When AsSb₃Se₂Te₄ (R3m, rhombohedral) is calculated with MACE-MPA-0+D3(BJ) (machine-learned potential), the elastic constant C44 is 27.92 GPa and the Poisson's ratio (Hill average) is 0.296.
When SnSi7 (I-42m) is calculated with GFN1-xTB (tight binding), the elastic constant C44 is 51.03 GPa, the Poisson's ratio (Hill average) is 0.297, the Vickers hardness (empirical estimate) is 6.107 GPa, the longitudinal speed of sound in a polycrystal is 7.002 km/s, the transverse speed of sound in a polycrystal is 3.763 km/s and the elastic Debye temperature is 440.4 K.
We ran PET-MAD-S 1.6+D3(BJ) (machine-learned potential) on trigonal tellurium (P3₁21, trigonal) and found that its elastic constant C44 is 27.71 GPa and its Poisson's ratio (Hill average) is 0.310. As measured, Te (P3121) has a C44 of 31.8 GPa (single crystal) and a Poisson's ratio of 0.33 (hexagonal).
We ran MACE-MPA-0 (machine-learned potential) on InGaAlN₃ (P3m1, trigonal) and found that its elastic constant C44 is 66.79 GPa, its Poisson's ratio (Hill average) is 0.279, its Vickers hardness (empirical estimate) is 12.18 GPa, its longitudinal speed of sound in a polycrystal is 6.897 km/s, its transverse speed of sound in a polycrystal is 3.817 km/s and its elastic Debye temperature is 543.1 K.
We ran PET-MAD-S 1.6+D3(BJ) (machine-learned potential) on GaP (gallium phosphide) (P6₃mc, hexagonal) (lattice fixed to that of GaAs) and found that its elastic constant C44 is 39.19 GPa, its Poisson's ratio (Hill average) is 0.146, its longitudinal speed of sound in a polycrystal is 5.438 km/s, its transverse speed of sound in a polycrystal is 3.502 km/s and its elastic Debye temperature is 405.7 K. In experiments on unstrained GaP (F-43m), the Poisson's ratio is 0.31 (single crystal), the longitudinal speed of sound is 6.3 km/s, the transverse speed of sound is 3.75 km/s and the Debye temperature is 446 K (300 K).
When B₂AlSb₃ (I-4m2, tetragonal) is calculated with PET-OMat-S (machine-learned potential), the elastic constant C44 is 28.67 GPa, the Poisson's ratio (Hill average) is 0.304, the Vickers hardness (empirical estimate) is 4.970 GPa, the longitudinal speed of sound in a polycrystal is 4.749 km/s, the transverse speed of sound in a polycrystal is 2.518 km/s and the elastic Debye temperature is 298.7 K.
When EuSrNF (R3m) is calculated with SevenNet-0 (machine-learned potential), the elastic constant C44 is 26.97 GPa, the Poisson's ratio (Hill average) is 0.276, the longitudinal speed of sound in a polycrystal is 4.088 km/s, the transverse speed of sound in a polycrystal is 2.274 km/s and the elastic Debye temperature is 285.3 K.
We ran SevenNet-0 (machine-learned potential) on In2AlP2As (P3m1) and found that its elastic constant C44 is 17.41 GPa, its Poisson's ratio (Hill average) is 0.322, its Vickers hardness (empirical estimate) is 3.340 GPa, its longitudinal speed of sound in a polycrystal is 4.433 km/s, its transverse speed of sound in a polycrystal is 2.274 km/s and its elastic Debye temperature is 257.8 K.
We ran SevenNet-0 (machine-learned potential) on BaCaHf2O6 (P4/mmm) and found that its elastic constant C44 is 68.25 GPa, its Poisson's ratio (Hill average) is 0.271, its longitudinal speed of sound in a polycrystal is 6.226 km/s, its transverse speed of sound in a polycrystal is 3.492 km/s and its elastic Debye temperature is 476.4 K.
When RbSn₂AsBr₂ (P-6m2, hexagonal) is calculated with PET-OMat-S (machine-learned potential), the elastic constant C44 is 13.07 GPa, the Poisson's ratio (Hill average) is 0.318, the longitudinal speed of sound in a polycrystal is 2.889 km/s, the transverse speed of sound in a polycrystal is 1.492 km/s and the elastic Debye temperature is 154.4 K.
When ZnHgSeTe (P3m1, trigonal) is calculated with DFT-PBEsol, the elastic constant C44 is 15.09 GPa, the Poisson's ratio (Hill average) is 0.340, the longitudinal speed of sound in a polycrystal is 3.291 km/s, the transverse speed of sound in a polycrystal is 1.619 km/s and the elastic Debye temperature is 177.4 K.
We ran PET-MAD-S 1.6+D3(BJ) (machine-learned potential) on YSc₂N₃ (P-3m1, trigonal) and found that its elastic constant C44 is 154.1 GPa, its Poisson's ratio (Hill average) is 0.169, its longitudinal speed of sound in a polycrystal is 8.671 km/s, its transverse speed of sound in a polycrystal is 5.471 km/s and its elastic Debye temperature is 778.0 K.
We ran PET-OMat-S (machine-learned potential) on CoRu₃Si₈ (R-3m, rhombohedral) and found that its elastic constant C44 is 60.39 GPa, its Poisson's ratio (Hill average) is 0.395, its longitudinal speed of sound in a polycrystal is 6.232 km/s, its transverse speed of sound in a polycrystal is 2.594 km/s and its elastic Debye temperature is 357.0 K.
When BeZn₃S₄ (P3m1, trigonal) is calculated with PET-OMAD-S (machine-learned potential), the elastic constant C44 is 32.06 GPa, the Poisson's ratio (Hill average) is 0.298, the longitudinal speed of sound in a polycrystal is 5.779 km/s, the transverse speed of sound in a polycrystal is 3.101 km/s and the elastic Debye temperature is 393.6 K.
When NbSiC₂ (P6₃mc, hexagonal) is calculated with PET-OMat-S (machine-learned potential), the elastic constant C44 is 42.11 GPa, the Poisson's ratio (Hill average) is 0.315, the longitudinal speed of sound in a polycrystal is 7.714 km/s, the transverse speed of sound in a polycrystal is 4.011 km/s and the elastic Debye temperature is 576.4 K.
When NaAgSe (P4/nmm, tetragonal) is calculated with PET-OMat-S (machine-learned potential), the elastic constant C44 is 15.09 GPa, the Poisson's ratio (Hill average) is 0.295, the longitudinal speed of sound in a polycrystal is 3.329 km/s, the transverse speed of sound in a polycrystal is 1.794 km/s and the elastic Debye temperature is 211.5 K.